Computed values

formula  case  theory  remark  shortest bond from adsorbate Ni to surface Ru [Å]
NiCp2 adsorbed on bare Ru(0001)  molecular adsorbate, areal density 0.99 nm⁻²  vdW-DF2  partly dissociated, with a bond stretched by over 18%  2.43